Q: What does DFT-PBE give for the (001) surface of SrCuO2 (space group Cmcm) (8.0 Å film)?
A: The E_vac − E_CBM is 3.34 eV.

Q: What does HSE06@PBE give for the (001) face of Ge2Si (space group C2/c, No. 15) (hydrogen-terminated film, 6.5 Å thick)?
A: The E_vac − E_CBM is 3.20 eV.

Q: What does DFT (LDA) give for a substitutional silicon impurity at the aluminum site (Si_Al) in a sheet of AlCl3 (1 in every 8 substituted)?
A: The E_vac − E_CBM is 5.21 eV.

Task: estimate the rev-vdW-DF2 result for a nanosheet of YbGePI (space group R3m, No. 160) (number of layers: 1) (remark: doubtful; 4f levels left out).
Answer: E_vac − E_CBM 4.77 eV

Q: What does DFT-PBE give for a nanosheet of BiSb3SeSTe4?
A: The E_vac − E_CBM is 4.48 eV.

Q: What does DFT (LDA) give for the (10-10) face of SnKAs (space group P63mc, No. 186) (slab thickness = 7.1 Å)?
A: The E_vac − E_CBM is 2.98 eV.

Q: What does HSE03 give for a sheet of CdTiBr5Cl?
A: The E_vac − E_CBM is 5.25 eV.

Q: What does r2SCAN+D3(BJ) give for the (001) surface of CdO (space group Fm-3m) (7.1 Å film)?
A: The E_vac − E_CBM is 4.72 eV.

Q: What does DFT-PBE give for the (001) surface of rutile HfO2 (space group P42/mnm) (9.6 Å film)?
A: The E_vac − E_CBM is 2.07 eV.
Measurements on HfO2 (phase not stated) find an electron affinity of 2.5 eV.

Q: What does DFT-PBE give for a nanosheet of Pt4Se3S3Te2 (remark: doubtful)?
A: The E_vac − E_CBM is 4.50 eV.

Task: estimate the PBE0@PBE result for the (11-20) surface of KBiS2 (space group R-3m) (8.2 Å film).
Answer: E_vac − E_CBM 1.82 eV

Task: estimate the PBEsol+D3(BJ) result for a nanosheet of Sb2Se3 (space group Pnma, No. 62) (thickness of 2 layers).
Answer: E_vac − E_CBM 4.34 eV
Experiment gives Sb2Se3 (Pnma) an electron affinity of 4.15 eV.